DFT-r2SCAN run on β-Y2Si2O7 [No. 12] finished: K0 = 148 GPa [experiment: Y2Si2O7 (γ, P21/c): bulk modulus 112 GPa (ceramic)]
DFT-r2SCAN run on CaNi4B4 [P42/n] finished: elastic shear modulus = 79 GPa, E-modulus = 209 GPa
DFT-r2SCAN run on ErNbSi [No. 129] (remark: 4f moments left out) finished: largest atomic magnetic moment = 0.19 μ_B, net magnetization = 0.12 T, absolute spin polarisation at the Fermi level = 26 %
a search for hops corrected in HSE06 (with a learned potential, which alone relaxed some or all structures) run on MgZnSe2 [I-42d], ion: Zn, by: vacancy, directions: 1 (remark: here with no correction for the supercell's size) finished: HSE06 hybrid-functional diffusion barrier of zinc vacancies along the easiest route = 1.28 eV
DFT-r2SCAN run on Ag2CdSnSe2S2 [C2] finished: total magnetic moment per atom = 0.00 μ_B/atom
rev-vdW-DF2 run on Sb3Te2Se [No. 164] finished: formation energy = -0.15 eV/atom
DFT-r2SCAN run on Y3GaO [Cmcm] finished: cell volume per atom = 21.1 Å^3/atom
DFT-r2SCAN run on ScCoAl [No. 38] finished: cell volume per atom = 15.5 Å^3/atom
DFT-r2SCAN run on ScPd3Sn [Cmcm] finished: total magnetic moment per atom = 0.00 μ_B/atom
r2SCAN+rVV10 run on chalcopyrite LiGaTe2 finished: theoretical smallest direct gap = 2.23 eV [experiment: band gap 2.31 eV (chalcopyrite)]
DFT-r2SCAN run on Sc3N2 [R-3m] finished: mass density = 3.80 g/cm³, crystal binding energy relative to isolated atoms = 6.07 eV/atom, DOS at the Fermi level = 0.514 per eV per atom
diffusion Monte Carlo on cohesion (with LDA's fixed nodes, against r2SCAN) run on Sr2CaTeO6 [No. 14] finished: ΔE_coh (DMC − DFT) = -0.20 eV/atom
DFT-HSE06 run on ZrV3O9 [Cc] finished: formation energy = -2.71 eV/atom
diffusion Monte Carlo on cohesion (with LDA's fixed nodes) run on zircon-type ScAsO4 finished: cohesive energy E_coh from diffusion quantum Monte Carlo = 5.59 eV/atom
DFT-r2SCAN run on Hf3ZnO(130) surface [No. 63] finished: E_surf = 1.74 J m-2
DFT-r2SCAN run on SrGa2 [No. 191] finished: elastic shear modulus = 36.8 GPa, E-modulus = 87.8 GPa